Relaxed structures from a DFT study of Cd on Al's site at the Sb core of the 90° Shockley partial in AlSb (F-43m)

They can include metastable forms and reference structures, such as a clean host or a free molecule. Learned potentials proposed many of the starting structures, and made any amorphous part.

The defect in the dipole's cell (Al287CdSb288, net moment 1 μB), relaxed in r2SCAN:
576
Lattice="21.3824 -21.4636 0.0156 23.9224 21.4636 -0.0279 0 0 17.4789" pbc="T T T"
Sb 22.245 -18.337 0.011
Al 24.742 -17.429 0.015
Sb 17.063 -14.754 0.01
Sb 24.632 -14.754 0.009
Al 19.59 -13.856 0.013
Sb 11.959 -11.169 0.024
Sb 19.561 -11.172 0.01
Sb 27.092 -11.151 0.003
Al 22.087 -10.28 0.008
Sb 22.127 -7.6 0.008
Sb 29.629 -7.611 0.001
Al 9.375 -6.67 0.017
Al 17.096 -6.693 0.002
Al 24.652 -6.7 0.005
Al 32.142 -6.74 0.023
Sb 39.491 -4.155 -0.004
Sb 32.216 -4.066 0.021
Sb 9.283 -3.987 0.019
Sb 17.225 -4.015 -0.002
Sb 24.785 -4.02 0.002
Al 4.177 -3.12 0.013
Al 19.792 -3.129 0.002
Sb 20.158 -0.467 -0.002
Al 1.237 0.456 0.02
Sb 23.028 3.123 -0.003
Sb 38.561 3.064 -0.003
Sb 15.629 3.262 -0.004
Al 25.567 4.037 -0.005
Al 41.082 4.024 -0.012
Al 18.127 4.081 0.001
Sb 18.202 6.734 0.008
Sb 25.69 6.713 0
Al 20.706 7.612 0.001
Al 28.228 7.601 0.005
Al 35.868 7.583 0
Sb 13.215 10.254 -0.011
Sb 20.73 10.277 0.007
Sb 28.268 10.284 0.002
Al 15.72 11.123 0.028
Al 23.233 11.185 -0.003
Al 30.799 11.183 0.015
Sb 23.192 13.861 -0.006
Sb 30.773 13.87 -0.003
Al 18.192 14.657 -0.001
Al 25.702 14.76 -0.009
Sb 25.587 17.437 -0.019
Al 20.552 18.311 -0.013
Sb 3.795 -0.451 0.085
Al 8.658 0.45 0.071
Al 33.293 3.997 0.078
Sb 33.311 6.694 0.051
Sb 15.694 13.779 0.072
Al 34.742 -3.258 0.247
Al 15.099 0.673 0.303
Sb 35.286 -0.68 0.847
Al 12.724 0.669 1.422
Sb 13.322 -3.894 2.025
Sb 37.93 -0.688 1.962
Al 13.262 -6.602 2.12
Sb 31.355 -0.497 2.119
Al 26.476 0.463 2.097
Sb 11.937 3.175 2.064
Al 7.062 4.085 2.143
Al 9.473 7.637 2.125
Sb 18.48 -18.325 2.19
Al 20.992 -17.421 2.196
Sb 20.87 -14.747 2.194
Sb 28.363 -14.72 2.172
Al 15.747 -13.895 2.194
Al 23.381 -13.853 2.192
Sb 15.748 -11.189 2.189
Sb 23.344 -11.178 2.189
Sb 30.829 -11.177 2.17
Al 33.348 -10.356 2.185
Al 18.288 -10.283 2.196
Al 25.852 -10.274 2.19
Al 10.695 -10.232 2.212
Sb 33.342 -7.711 2.189
Sb 18.333 -7.593 2.202
Sb 25.884 -7.602 2.187
Sb 10.71 -7.518 2.2
Al 20.877 -6.705 2.194
Al 28.398 -6.718 2.181
Sb 5.494 -3.994 2.206
Sb 21.012 -4.024 2.199
Sb 28.499 -4.042 2.177
Al 38.275 -3.328 2.204
Al 31.013 -3.171 2.195
Al 15.964 -3.075 2.162
Al 23.557 -3.114 2.182
Al 8.021 -3.049 2.242
Sb 23.91 -0.448 2.163
Al 5.101 0.467 2.248
Al 19.03 0.451 2.212
Al 42.811 0.473 2.161
Sb 4.604 3.12 2.182
Sb 19.294 3.12 2.188
Sb 26.835 3.128 2.169
Al 37.169 3.877 2.185
Al 21.807 4.027 2.186
Al 29.417 3.996 2.173
Al 14.384 4.154 2.156
Sb 37.129 6.605 2.175
Sb 21.928 6.7 2.186
Sb 29.504 6.689 2.184
Sb 14.451 6.793 2.188
Al 16.966 7.608 2.194
Al 24.442 7.613 2.184
Al 32.053 7.589 2.239
Sb 16.976 10.261 2.209
Sb 24.485 10.292 2.185
Sb 32.086 10.292 2.207
Al 19.476 11.151 2.195
Al 27.006 11.193 2.185
Sb 19.438 13.815 2.198
Sb 26.982 13.876 2.179
Al 21.926 14.738 2.182
Al 29.505 14.786 2.185
Sb 21.81 17.41 2.172
Al 24.296 18.328 2.166
Sb 23.953 21.001 2.174
Al 35.844 -6.877 2.312
Sb 16.526 -0.45 2.259
Sb 34.519 3.036 2.308
Sb 35.812 -4.237 2.443
Sb 7.705 -0.374 2.41
Al 33.805 0.442 2.702
Sb 12.77 -0.406 3.958
Al 38.923 0.442 4.241
Al 30.098 0.459 4.245
Sb 14.507 -7.523 4.34
Al 12.155 -3.01 4.267
Sb 27.587 -0.454 4.326
Sb 41.512 -0.464 4.287
Sb 15.555 3.12 4.319
Al 41.099 4.023 4.342
Al 10.738 4.127 4.275
Sb 10.721 6.78 4.299
Sb 22.252 -18.332 4.381
Al 24.749 -17.426 4.382
Sb 17.063 -14.76 4.374
Sb 24.627 -14.757 4.377
Al 19.592 -13.862 4.376
Al 27.125 -13.86 4.372
Sb 11.959 -11.189 4.387
Sb 19.564 -11.182 4.375
Sb 27.077 -11.195 4.371
Al 22.09 -10.288 4.373
Al 29.581 -10.322 4.359
Al 14.486 -10.236 4.364
Sb 29.578 -7.67 4.367
Sb 22.131 -7.61 4.372
Al 32.099 -6.888 4.373
Al 17.071 -6.663 4.383
Al 24.651 -6.703 4.369
Al 9.453 -6.55 4.39
Sb 32.092 -4.254 4.362
Sb 39.499 -4.118 4.417
Sb 17.168 -3.973 4.393
Sb 24.778 -4.028 4.364
Sb 9.482 -3.815 4.392
Al 4.151 -3.131 4.38
Al 19.759 -3.11 4.379
Al 27.302 -3.127 4.358
Sb 3.792 -0.459 4.378
Sb 20.139 -0.448 4.444
Al 15.272 0.44 4.421
Al 1.263 0.466 4.36
Al 22.702 0.456 4.379
Sb 23.039 3.122 4.366
Sb 30.665 3.094 4.388
Sb 38.559 3.104 4.355
Sb 8.243 3.257 4.357
Al 18.059 4.013 4.366
Al 25.579 4.033 4.355
Sb 33.318 6.645 4.44
Sb 18.171 6.683 4.377
Sb 25.702 6.715 4.363
Al 13.216 7.647 4.37
Al 20.679 7.58 4.37
Al 28.24 7.614 4.362
Al 35.871 7.558 4.369
Sb 20.717 10.249 4.373
Sb 13.21 10.292 4.375
Sb 28.292 10.307 4.364
Al 15.734 11.099 4.409
Al 23.219 11.169 4.37
Al 30.825 11.232 4.379
Sb 23.183 13.845 4.366
Sb 30.837 13.937 4.365
Al 18.195 14.68 4.393
Al 25.69 14.747 4.362
Sb 25.569 17.422 4.353
Al 20.557 18.33 4.351
Al 33.294 3.934 4.498
Sb 15.722 13.742 4.457
Al 34.517 -3.305 4.604
Al 8.817 0.67 4.677
Sb 33.989 -0.688 5.178
Al 11.186 0.663 5.798
Sb 31.328 -0.673 6.314
Sb 11.914 3.172 6.443
Sb 15.768 -11.155 6.546
Sb 30.833 -11.178 6.544
Al 13.258 -6.605 6.545
Sb 21.021 -4.03 6.55
Sb 13.314 -3.894 6.536
Al 30.956 -3.305 6.538
Sb 37.907 -0.515 6.476
Al 26.443 0.482 6.529
Al 42.785 0.46 6.471
Sb 26.815 3.143 6.549
Al 14.407 4.047 6.514
Al 21.795 4.011 6.547
Al 29.38 4.031 6.545
Sb 14.437 6.71 6.536
Al 9.481 7.629 6.5
Al 24.439 7.599 6.547
Al 27.002 11.177 6.548
Sb 26.972 13.858 6.543
Al 29.492 14.765 6.542
Sb 21.813 17.421 6.539
Al 24.301 18.338 6.538
Sb 23.967 21.015 6.513
Sb 18.46 -18.335 6.56
Al 20.979 -17.432 6.565
Sb 20.858 -14.757 6.566
Sb 28.363 -14.713 6.572
Al 23.372 -13.865 6.564
Al 15.793 -13.846 6.56
Sb 23.331 -11.19 6.562
Al 18.306 -10.273 6.558
Al 25.84 -10.291 6.554
Al 33.343 -10.326 6.576
Al 10.696 -10.243 6.572
Sb 33.336 -7.678 6.585
Sb 18.347 -7.591 6.552
Sb 25.862 -7.623 6.557
Sb 10.709 -7.528 6.569
Al 35.845 -6.851 6.643
Al 28.376 -6.76 6.555
Al 20.888 -6.706 6.555
Sb 28.441 -4.097 6.554
Sb 5.472 -4.022 6.556
Al 38.226 -3.197 6.569
Al 7.989 -3.073 6.558
Al 23.565 -3.121 6.55
Al 15.927 -3.045 6.601
Sb 23.918 -0.456 6.556
Al 4.91 0.465 6.596
Al 18.832 0.453 6.618
Sb 4.601 3.135 6.556
Sb 19.269 3.108 6.555
Al 37.279 4.008 6.578
Al 7.07 4.093 6.57
Sb 21.921 6.688 6.553
Sb 29.491 6.714 6.555
Sb 37.189 6.696 6.555
Al 16.946 7.576 6.565
Al 32.043 7.597 6.595
Sb 16.972 10.233 6.59
Sb 24.481 10.278 6.551
Sb 32.083 10.297 6.566
Al 19.474 11.129 6.56
Sb 19.449 13.792 6.562
Al 21.928 14.743 6.55
Sb 35.809 -4.2 6.719
Sb 7.406 -0.447 6.658
Sb 34.739 3.086 6.695
Sb 16.219 -0.372 6.769
Al 35.476 0.497 7.034
Sb 11.151 -0.434 8.318
Al 11.806 -3.04 8.628
Al 39.149 0.436 8.617
Al 30.327 0.458 8.604
Al 10.747 4.11 8.639
Sb 24.633 -14.753 8.749
Al 27.12 -13.814 8.744
Sb 19.56 -11.171 8.749
Sb 27.091 -11.152 8.742
Al 14.496 -10.267 8.737
Al 22.087 -10.28 8.747
Al 29.604 -10.28 8.729
Sb 14.539 -7.571 8.709
Sb 22.125 -7.601 8.747
Sb 29.625 -7.614 8.741
Al 17.094 -6.696 8.741
Al 24.649 -6.702 8.744
Sb 39.48 -4.133 8.73
Sb 17.223 -4.018 8.737
Sb 24.777 -4.022 8.741
Al 19.791 -3.131 8.741
Al 27.305 -3.115 8.734
Sb 20.154 -0.468 8.736
Sb 27.737 -0.452 8.653
Sb 41.662 -0.471 8.688
Al 22.684 0.459 8.721
Sb 8.302 3.131 8.726
Sb 23.025 3.122 8.735
Sb 30.691 3.115 8.704
Sb 15.629 3.262 8.736
Al 25.563 4.038 8.733
Al 41.104 4.033 8.733
Al 18.127 4.079 8.742
Sb 25.687 6.713 8.738
Sb 10.713 6.761 8.682
Al 13.221 7.605 8.719
Al 20.707 7.609 8.74
Al 28.224 7.602 8.742
Al 35.869 7.571 8.743
Sb 13.216 10.253 8.728
Sb 20.733 10.273 8.746
Sb 28.266 10.285 8.739
Al 23.234 11.183 8.737
Al 30.797 11.187 8.748
Sb 23.196 13.859 8.734
Sb 30.773 13.872 8.734
Al 18.188 14.67 8.734
Al 25.705 14.759 8.73
Sb 25.592 17.436 8.72
Al 20.55 18.311 8.724
Sb 22.246 -18.335 8.752
Al 24.743 -17.428 8.755
Sb 17.065 -14.749 8.752
Al 19.593 -13.853 8.753
Sb 11.957 -11.179 8.762
Al 32.138 -6.75 8.764
Al 9.376 -6.67 8.755
Sb 32.198 -4.075 8.763
Sb 9.284 -3.987 8.759
Al 4.181 -3.118 8.753
Sb 3.803 -0.45 8.823
Al 1.248 0.46 8.757
Al 8.66 0.451 8.813
Sb 38.581 3.081 8.758
Al 33.304 3.944 8.828
Sb 18.202 6.732 8.751
Sb 33.322 6.653 8.771
Al 15.722 11.119 8.771
Sb 15.696 13.775 8.818
Al 34.723 -3.279 8.958
Al 15.1 0.673 9.043
Sb 35.251 -0.667 9.48
Al 12.725 0.669 10.163
Sb 37.896 -0.666 10.693
Sb 13.323 -3.894 10.764
Sb 31.318 -0.501 10.844
Al 26.459 0.466 10.844
Sb 11.937 3.175 10.804
Sb 18.482 -18.324 10.937
Al 20.994 -17.42 10.938
Sb 20.87 -14.747 10.934
Sb 28.363 -14.72 10.912
Al 15.747 -13.895 10.939
Al 23.381 -13.853 10.931
Sb 15.747 -11.189 10.93
Sb 23.343 -11.179 10.928
Sb 30.829 -11.177 10.91
Al 33.349 -10.356 10.924
Al 18.288 -10.284 10.937
Al 25.851 -10.275 10.93
Al 10.695 -10.232 10.948
Sb 33.34 -7.712 10.929
Sb 18.332 -7.593 10.942
Sb 25.881 -7.604 10.926
Sb 10.71 -7.517 10.938
Al 20.876 -6.706 10.934
Al 28.394 -6.721 10.922
Al 13.263 -6.602 10.859
Sb 5.496 -3.994 10.946
Sb 21.009 -4.025 10.939
Sb 28.492 -4.045 10.917
Al 38.259 -3.311 10.937
Al 31.004 -3.176 10.944
Al 15.965 -3.076 10.901
Al 23.554 -3.116 10.924
Sb 23.899 -0.448 10.903
Al 42.816 0.475 10.885
Sb 4.604 3.12 10.923
Sb 19.294 3.119 10.929
Sb 26.83 3.13 10.905
Al 37.167 3.878 10.943
Al 21.808 4.025 10.926
Al 29.41 4.001 10.915
Al 7.062 4.086 10.883
Al 14.385 4.154 10.896
Sb 37.128 6.605 10.922
Sb 21.929 6.698 10.927
Sb 29.502 6.693 10.918
Sb 14.451 6.794 10.929
Al 9.473 7.637 10.865
Al 16.966 7.609 10.936
Al 24.443 7.612 10.925
Sb 24.486 10.291 10.925
Sb 32.086 10.292 10.93
Al 19.476 11.151 10.929
Al 27.007 11.193 10.924
Sb 19.439 13.815 10.927
Sb 26.983 13.875 10.919
Al 21.927 14.737 10.919
Al 29.506 14.786 10.924
Sb 21.811 17.41 10.906
Al 24.297 18.327 10.902
Sb 23.956 21.001 10.902
Al 35.836 -6.858 11.044
Al 8.022 -3.048 10.982
Sb 16.527 -0.45 10.999
Al 19.031 0.45 10.953
Al 5.103 0.467 10.989
Al 32.053 7.588 10.955
Sb 16.975 10.263 10.954
Sb 34.516 3.029 11.062
Sb 35.794 -4.213 11.172
Sb 7.706 -0.374 11.151
Al 33.765 0.433 11.396
Sb 12.771 -0.406 12.698
Al 12.156 -3.01 13.006
Sb 41.522 -0.466 13.001
Al 38.932 0.436 13.007
Al 30.091 0.461 12.986
Al 10.738 4.127 13.015
Sb 10.721 6.78 13.039
Sb 22.251 -18.334 13.122
Al 24.748 -17.428 13.123
Sb 17.063 -14.762 13.117
Sb 24.625 -14.759 13.117
Al 19.591 -13.864 13.116
Al 27.123 -13.862 13.112
Sb 11.96 -11.18 13.125
Sb 19.564 -11.182 13.115
Sb 27.075 -11.198 13.111
Al 22.089 -10.288 13.113
Al 29.579 -10.326 13.099
Al 14.487 -10.231 13.104
Sb 29.573 -7.675 13.107
Sb 22.131 -7.61 13.112
Sb 14.509 -7.519 13.079
Al 32.094 -6.894 13.114
Al 17.072 -6.661 13.123
Al 24.651 -6.703 13.11
Al 9.453 -6.55 13.129
Sb 32.093 -4.266 13.101
Sb 39.5 -4.128 13.135
Sb 17.169 -3.971 13.133
Sb 24.779 -4.028 13.105
Sb 9.482 -3.815 13.132
Al 4.15 -3.132 13.12
Al 19.76 -3.11 13.12
Al 27.303 -3.125 13.101
Sb 3.789 -0.46 13.116
Sb 27.582 -0.452 13.063
Al 1.258 0.464 13.096
Al 22.704 0.456 13.125
Sb 15.556 3.12 13.058
Sb 23.041 3.122 13.107
Sb 30.657 3.1 13.12
Sb 38.544 3.098 13.114
Sb 8.243 3.257 13.097
Al 18.06 4.013 13.106
Al 25.58 4.033 13.096
Al 41.084 4.018 13.087
Sb 18.172 6.684 13.117
Sb 25.705 6.715 13.103
Al 13.216 7.649 13.109
Al 20.68 7.581 13.11
Al 28.242 7.615 13.102
Al 35.869 7.569 13.112
Sb 13.209 10.294 13.116
Sb 20.717 10.251 13.11
Sb 28.293 10.307 13.103
Al 15.729 11.115 13.146
Al 23.219 11.169 13.109
Al 30.827 11.228 13.112
Sb 23.182 13.845 13.105
Sb 30.839 13.935 13.102
Al 18.193 14.677 13.12
Al 25.689 14.747 13.101
Sb 25.568 17.422 13.091
Al 20.554 18.329 13.083
Sb 20.141 -0.448 13.187
Al 15.273 0.44 13.161
Al 33.273 3.985 13.23
Sb 33.307 6.682 13.158
Sb 15.712 13.761 13.195
Al 34.502 -3.27 13.334
Al 8.816 0.67 13.419
Sb 34.023 -0.667 13.849
Al 11.185 0.662 14.536
Sb 31.365 -0.677 15.015
Sb 37.976 -0.578 15.21
Al 42.775 0.452 15.209
Sb 11.914 3.171 15.182
Al 9.481 7.63 15.24
Sb 23.961 21.014 15.249
Sb 18.453 -18.342 15.3
Al 20.971 -17.436 15.305
Sb 20.856 -14.76 15.305
Sb 28.363 -14.713 15.312
Al 23.37 -13.866 15.304
Al 15.798 -13.832 15.3
Sb 23.331 -11.191 15.302
Sb 30.834 -11.176 15.284
Sb 15.774 -11.143 15.285
Al 18.311 -10.266 15.297
Al 25.839 -10.291 15.294
Al 33.343 -10.321 15.317
Al 10.696 -10.238 15.311
Sb 33.339 -7.674 15.325
Sb 18.351 -7.586 15.292
Sb 25.863 -7.623 15.297
Sb 10.709 -7.524 15.309
Al 28.376 -6.758 15.295
Al 20.891 -6.703 15.296
Al 13.258 -6.603 15.285
Sb 28.45 -4.096 15.294
Sb 5.47 -4.025 15.295
Sb 21.025 -4.027 15.291
Sb 13.314 -3.892 15.276
Al 30.965 -3.297 15.273
Al 38.258 -3.217 15.305
Al 7.987 -3.073 15.298
Al 23.569 -3.119 15.292
Al 15.927 -3.043 15.341
Sb 23.928 -0.455 15.3
Al 4.904 0.463 15.336
Al 26.457 0.479 15.278
Sb 4.601 3.134 15.296
Sb 19.271 3.109 15.295
Sb 26.817 3.142 15.29
Al 14.407 4.047 15.253
Al 21.797 4.013 15.288
Al 29.382 4.031 15.286
Al 37.231 4.031 15.317
Al 7.069 4.093 15.31
Sb 14.437 6.711 15.275
Sb 21.923 6.691 15.293
Sb 29.493 6.715 15.296
Sb 37.199 6.72 15.294
Al 16.944 7.581 15.302
Al 24.441 7.599 15.288
Al 32.042 7.608 15.334
Sb 16.968 10.24 15.325
Sb 24.482 10.278 15.291
Sb 32.082 10.305 15.306
Al 19.473 11.131 15.297
Al 27.004 11.176 15.289
Sb 19.445 13.792 15.296
Sb 26.971 13.858 15.283
Al 21.924 14.744 15.287
Al 29.493 14.761 15.281
Sb 21.808 17.421 15.275
Al 24.297 18.337 15.275
Al 35.84 -6.815 15.385
Sb 7.4 -0.448 15.397
Al 18.833 0.454 15.359
Sb 34.673 3.227 15.41
Sb 35.811 -4.165 15.458
Sb 16.221 -0.371 15.509
Cd 35.508 0.617 15.84
Sb 11.15 -0.434 17.057
Al 39.156 0.413 17.337
Al 30.384 0.45 17.323
Sb 14.54 -7.566 17.448
Al 11.805 -3.04 17.367
Sb 41.675 -0.473 17.442
Sb 27.776 -0.45 17.395
Sb 30.697 3.116 17.444
Al 10.747 4.11 17.377
Sb 10.713 6.761 17.422
Al 27.12 -13.814 17.483
Al 14.497 -10.261 17.476
Al 29.605 -10.278 17.468
Al 27.315 -3.109 17.471
Al 22.689 0.459 17.462
Sb 8.302 3.13 17.465
Al 13.22 7.605 17.459
